DFT results

Task: estimate the HSE06 result for V$_2$Al$_3$ (C2/m, #12).
Answer: ΔE$_f$ -0.33 eV per atom

Task: estimate the SevenNet-l3i5 (machine-learned potential) result for CsLiTeO4 (F-43m).
Answer: volume 23.8 Å³ per atom

Q: What does PET-OMat-S (machine-learned potential) give for Ta2CrFe (Fm-3m)?
A: The min. optical phonon freq. at Γ (imag. as negative) is 162.5 cm-1.

Q: What does HSE06 give for BaZn$_3$Si (R3m, #160) (keeping the BaAu$_3$Si lattice) (remark: doubtful)?
A: The electronic density of states near the Fermi level (within about 0.2 eV) is 0.479 states/eV per atom.

Q: What does Stillinger-Weber (force field) give for ordered Hg$_{0.125}$Zn$_{0.875}$S (P3m1, #156)?
A: The stiffness matrix element C44 is 20.84 GPa, the isotropic Poisson ratio (VRH) is 0.370, the longitudinal acoustic velocity (polycrystalline average) is 4.747 km s⁻¹, the transverse sound velocity v$_t$ of the polycrystalline aggregate is 2.157 km s⁻¹ and the θ$_D$^el is 264.9 K.

Task: estimate the LDA result for Sr$_2$Mn$_4$PbGe$_3$ (Amm2, #38) (remark: doubtful: it includes the strain energy of another functional's geometry).
Answer: ΔE$_f$ -0.13 eV per atom

Q: What does r²SCAN give for ZnZr$_2$N (R3m, #160)?
A: The electronic density of states near the Fermi level (within about 0.2 eV) is 0.488 states/eV per atom, the mean carrier speed at the Fermi energy is 3.659 10⁵ m/s, the polarization-averaged intraband plasma energy is 3.792 eV, the in-plane Drude plasma frequency is 4.093 eV, the unscreened plasma frequency along c is 3.103 eV and the directionally averaged resistivity–mean free path product is 16.16 10⁻¹⁶ Ω m².

Task: estimate the PBEsol+D3(BJ) result for ordered CaCu$_2$Se$_{0.5}$S$_{1.5}$ (Cm, #8) (remark: doubtful: it includes the strain energy of another functional's geometry).
Answer: ΔE$_f$ -1.00 eV per atom

Q: What does HISS+SOC give for AgCu (P4/mmm)?
A: The B$_0$ is 103 GPa.

Q: What does r²SCAN give for stannite-type Cu$_2$CdGeTe$_4$ (-1.6% [001] uniaxial strain)?
A: The strain energy is 0.851 meV atom⁻¹ and the uniaxial stress σ (positive in tension) is -0.585 GPa.

Task: estimate the PBEsol result for Mg$_2$ZnO$_3$ (P3m1, #156) (P = 12 GPa).
Answer: min. optical phonon freq. at Γ (imag. as negative) 106.1 cm-1, lattice thermal conductivity at 300 K, averaged over x, y and z 32.34 W m-1 K-1, κ$_L$ perpendicular to c at 300 K 29.36 W m-1 K-1, c-axis phonon thermal conductivity κ$_{ph}$ at T = 300 K 38.31 W m-1 K-1 and isotopically pure lattice thermal conductivity κ$_{pure}$ at 300 K, averaged over x, y and z 33.81 W m-1 K-1

Q: What does SevenNet-l3i5 (machine-learned potential) give for MgZn7S8 (P3m1)?
A: The stiffness matrix element C44 is 23.75 GPa, the highest zone-center phonon frequency of the computed cell is 344.9 cm-1, the isotropic Poisson ratio (VRH) is 0.319, the longitudinal acoustic velocity (polycrystalline average) is 5.256 km s⁻¹, the transverse sound velocity v$_t$ of the polycrystalline aggregate is 2.711 km s⁻¹ and the θ$_D$^el is 329.5 K.

Task: estimate the MACE-MPA-0 (machine-learned potential) result for La$_2$AsBi (R$\bar{3}$m, #166).
Answer: ΔE$_f$ -1.30 eV per atom

Q: What does HSE06 give for pyrite platinum pernitride (+1.5% [001] uniaxial strain, lateral dimensions fixed)?
A: The calculated E$_{gap}$ is 2.26 eV.

Task: estimate the r²SCAN result for FeCd$_2$ (Cmcm, #63) (keeping the FeZn$_2$ lattice).
Answer: electronic density of states near the Fermi level (within about 0.2 eV) 0.318 states/eV per atom, degree of spin polarisation around E$_F$ -22.90 % and maximum spin magnetic moment on a single atom 2.546 μ_B

Task: estimate the PBEsol result for Ag$_2$La$_3$In (P4/mmm, #123).
Answer: stiffness matrix element C44 25.50 GPa, polarization-averaged intraband plasma energy 3.687 eV, in-plane Drude plasma frequency 3.836 eV, unscreened plasma frequency along c 3.368 eV, directionally averaged resistivity–mean free path product 14.79 10⁻¹⁶ Ω m² and ρλ perpendicular to the c-axis 13.99 10⁻¹⁶ Ω m²

Q: What does r²SCAN give for TiSnPtS6 (P3m1) (on the lattice of HfSnPtS6)?
A: The calculated lowest direct bandgap is 0.590 eV.

Q: What does BEEF-vdW give for ZrNbCN (P4/mmm, #123) (remark: without LO-TO splitting)?
A: The top zone-centre optical mode is 567 cm-1.

Task: estimate the HSE06 result for Ti3AlB (Pm-3m).
Answer: volume 15.2 Å³ per atom

Task: estimate the r²SCAN result for PtZnIn$_2$ (P6$_3$/mmc, #194).
Answer: D$_{calc}$ 10.52 g/cc, average nearest-neighbour interatomic distance 2.759 Å, unit-cell edge length a 4.516 Å, lattice parameter c 8.760 Å and Pt-site bond length averaged over the 11 nearest neighbours 2.873 Å

Task: estimate the SOGGA result for Sc$_2$RuPt (P4/mmm, #123).
Answer: min. optical phonon freq. at Γ (imag. as negative) 130.0 cm-1

Task: estimate the r²SCAN result for La$_2$GaSi (Pmc2$_1$, #26).
Answer: resistivity ρ at 300 K 102.5 μΩ cm

Q: What does MS1 give for YGaN2 (R3m)?
A: The calculated E$_{gap}$ is 1.47 eV.

Q: What does MACE-MPA-0 (machine-learned potential) give for Ir$_2$In$_2$B (Immm, #71) (P = 3 GPa) (remark: without LO-TO splitting)?
A: The top zone-centre optical mode is 538 cm-1.